DFT results

When a neutral W vacancy defect (Vac_W) (next to 4 S and 2 Se) in orthorhombic SSeW (space group Pmma) (vs. pure elements, 24 atoms/cell) is calculated with HSE06+D3(BJ) (remark: doubtful: it includes the strain energy of another functional's geometry), the defect formation energy is 6.76 eV.